Calculated properties

compound	symmetry	case	functional	remark	result
NiSi	Pnma	Si vacancy	GGA-PBEsol	the same calculation in r2SCAN missed its lab check on diffusion in compounds	effective energy of formation of the defect at 300 °C, stoichiometric crystal 1.57 eV
V_Al on the Al-terminated D0_22 Al3V(001) surface	-	most stable bulk-truncated termination	RPBE	not checked against measurements; this ideal face wouldn't be stable in equilibrium	E_form^eff (T = 300 °C, vs. bulk crystal at exact stoichiometry) -0.14 eV
Al vacancy on Al-terminated Cmmm Al2Ti(001)	-	minimum-energy unreconstructed termination, axis convention a < b	r²SCAN	not checked against measurements; uses lower magnetic states in which it wasn't relaxed; this ideal face wouldn't be stable in equilibrium	E_form^eff (T = 300 °C, vs. bulk crystal at exact stoichiometry) 0.55 eV
AuAl	P21/m	interstitial Au, cell with β = 92°	RPBE	not checked against measurements	effective energy of formation of the defect at 300 °C, stoichiometric crystal 1.64 eV
single Si adatom on the Pt-terminated I4/mmm Pt2Si(101) surface	-	most stable bulk-truncated termination	RPBE	not checked against measurements; this ideal face wouldn't be stable in equilibrium	E_form^eff (T = 300 °C, vs. bulk crystal at exact stoichiometry) 0.95 eV
Al adatom on Al-terminated D513 Ni2Al3(10-11)	-	most stable bulk-truncated termination	RPBE	not checked against measurements	E_form^eff (T = 300 °C, vs. bulk crystal at exact stoichiometry) 0.11 eV
aluminum adatom on the L1_2-type Al3Zr(100) face terminated by both aluminum and zirconium	-	most stable bulk-truncated termination	RPBE	not checked against measurements	E_form^eff (T = 300 °C, vs. bulk crystal at exact stoichiometry) 0.97 eV
the Al vacancy on Al/Zr-terminated P6/mmm Zr4Al3(10-11)	-	top atoms shifted to the lowest form found in the cut's own cell	GGA-PBEsol	not checked against measurements	E_form^eff (T = 300 °C, vs. bulk crystal at exact stoichiometry) 1.03 eV